First-principles data

Calculations on a neutral Ca vacancy (V_Ca) in SrCaGe (Pnma, No. 62) (24-atom supercell, elemental reference states) with DFT-LDA (remark: doubtful: it includes the strain energy of another functional's geometry) yield an energy of formation of 2.73 eV.
With rSCAN, we obtain for a neutral W vacancy in TiWTaC3 (Imm2) (30-atom cell, from the pure elements) (remark: doubtful: it includes the strain energy of another functional's geometry) an energy of formation of 2.81 eV.
Calculations on a neutral Au vacancy (V_Au) in Li2AgAuO2 (Fmmm, No. 69) (36-atom supercell, elemental reference states) with GGA-PBEsol yield an energy of formation of 0.91 eV.
With GGA-PBE, we obtain for a neutral H interstitial defect (H_i) in ordered Ga0.5Al0.5P0.625As0.375 (Cm, No. 8) (32-atom supercell, elemental reference states) (remark: doubtful: it includes the strain energy of another functional's geometry) an energy of formation of 2.10 eV.
Calculations on a neutral Ge vacancy (V_Ge) in a sheet of GeH (36-atom supercell, Ge-rich conditions) with rev-vdW-DF2 (remark: doubtful: it includes the strain energy of another functional's geometry) yield an energy of formation of 1.29 eV.
Calculations on a neutral Sn vacancy (V_Sn) in SnSc2Te4 (R-3m, No. 166) (28-atom supercell, elemental reference states) with MACE-MPA-0 (machine-learned potential) (remark: doubtful: it includes the strain energy of another functional's geometry) yield an energy of formation of -0.64 eV.
With GGA-PBEsol, we obtain for a neutral P vacancy (V_P) (next to 3 Ga and 1 In) in In2GaP2As (P3m1, No. 156) (24-atom supercell, elemental reference states) an energy of formation of 2.35 eV.
With SCAN, we obtain for neutral C on the Si site (C_Si) in wurtzite SiC (36-atom supercell, Si-rich conditions) (remark: doubtful: it includes the strain energy of another functional's geometry) an energy of formation of 4.81 eV.
Calculations on a neutral Si vacancy (V_Si) (site 2 of 2) in GeSi2N4 (P2_1/m, No. 11) (28-atom supercell, elemental reference states) with GGA-PBEsol yield an energy of formation of 11.85 eV.
With DFT-LDA, we obtain for neutral Se on the Te site (Se_Te) in ordered W0.5Mo0.5Se1.5Te0.5 (P3m1, No. 156) (24-atom supercell, elemental reference states) (remark: doubtful: it includes the strain energy of another functional's geometry) an energy of formation of -0.79 eV.
With r²SCAN+D4, we obtain for a neutral Al vacancy (V_Al) (site 4 of 4) in kyanite (Al2SiO5) (32-atom supercell, elemental reference states) (remark: doubtful: it includes the strain energy of another functional's geometry) an energy of formation of 13.18 eV.
With GGA-PBEsol, we obtain for a neutral Se vacancy (V_Se) (next to 3 Mo) in ordered W0.5Mo0.5Se2 (P-6m2, No. 187) (24-atom supercell, elemental reference states) (remark: doubtful: it includes the strain energy of another functional's geometry) an energy of formation of 3.04 eV.